CaFeBi2O6 (R3) by DFT (LDA) → net magnetic moment μ 0.2 μB per atom
CrPt5 (Pm) by DFT-r2SCAN → net magnetic moment μ 0.0 μB per atom